formula; space group; case; method; remark; substitution energy [eV]
NiCu2; Fm-3m; substitutional Co impurity at the Ni site, substituted fraction x = 1/8; DFT (PBEsol); doubtful: it includes the strain energy of another functional's geometry; 0.76
Sb4Se3Te3; P-1; substitutional P impurity at the Te site (3-fold site), substituted fraction x = 1/9; DFT (PBEsol); -; 0.92
Li2Mg3As2Se; P4/mmm; I substituting for Se, 1 in 4; DFT (PBEsol); -; 1.03
Cs2BaHfS4; P-3m1; substitutional Sc impurity at the Ba site, substituted fraction x = 1/4; DFT (PBE); -; -2.07
Hf3TiS5Se3; P3m1; substitutional Bi impurity at the Ti site, substituted fraction x = 1/4; PET-OMat-S+D3(BJ) (machine-learned potential); -; 3.35
Ti2WMoSi4; Pmm2; substitutional Zr impurity at the Ti site (next to 4 Mo, 6 Si and 2 Ti), substituted fraction x = 1/8; PET-OMat-S (machine-learned potential); -; 0.43
TaMoS4; P-3m1; substitutional Sb impurity at the S site (site 1 of 4), substituted fraction x = 1/24; PET-OMAD-S (machine-learned potential); doubtful: it includes the strain energy of another functional's geometry; 2.24
TlScS2; P63/mmc; Hg substituting for Sc, under +1% of biaxial strain in the (0001) plane, 1 in 8; MACE-MPA-0 (machine-learned potential); -; 5.46
HfWCN; P3m1; substitutional F impurity at the C site, substituted fraction x = 1/9; PET-MAD-S 1.6 (machine-learned potential); -; -0.14
YScIn2N4; R3m; substitutional Ba impurity at the Y site, substituted fraction x = 1/4; DFT (PBEsol); doubtful; 5.50
TiN; -; substitutional Hf impurity at the Ti site, substituted fraction x = 1/16; SevenNet-0 (machine-learned potential); -; 0.03
Hf3TiN2; Cc; substitutional Bi impurity at the Ti site, substituted fraction x = 1/6; PET-OMat-S (machine-learned potential); -; 3.75
Au; Fm-3m; Al substituting for Au, 1 in 27; MACE-MPA-0 (machine-learned potential); -; -0.86
Mg3Zn5O8; Cm; Al substituting for Zn (site 2 of 4), 1 in 10; DFT (r2SCAN); -; -2.38
GaBP2; P-4m2; substitutional Sn impurity at the Ga site, substituted fraction x = 1/8; DFT (PBE); -; 2.13
W2MoSi6; C222; substitutional vanadium impurity at the Mo site, substituted fraction x = 1/4; MACE-MPA-0 (machine-learned potential); -; -0.23
GaAlN2; P3m1; substitutional O impurity at the N site (next to 3 Al and 1 Ga), substituted fraction x = 1/18; DFT (PBEsol); -; -0.31
ScAlN2; R-3m; substitutional Si impurity at the Al site, substituted fraction x = 1/7; PET-OMAD-S (machine-learned potential); -; 1.34
Ba2SnO4; Pbam; substitutional Ga impurity at the Sn site, substituted fraction x = 1/4; optB88-vdW; doubtful: it includes the strain energy of another functional's geometry; 1.05
IrCo2NiAl4; P4/mmm; substitutional Pd impurity at the Ni site, substituted fraction x = 1/4; DFT (LDA); doubtful: it includes the strain energy of another functional's geometry; -0.20
2H-SiC; P6_3mc; substitutional In impurity at the Si site, -0.75% biaxial strain in the (0001) plane, 1/18 doping; DFT (PBEsol); doubtful; 4.43
Ga3Sn; Cm; substitutional Cd impurity at the Ga site (site 1 of 3), substituted fraction x = 1/24; revPBE; doubtful: it includes the strain energy of another functional's geometry; 0.10
Zr3CN; R3c; substitutional P impurity at the N site, substituted fraction x = 1/6; DFT (PBE); doubtful: it includes the strain energy of another functional's geometry; 1.49
Janus SnSSe; -; substitutional As impurity at the S site, substituted fraction x = 1/9; DFT (LDA); doubtful: it includes the strain energy of another functional's geometry; 1.49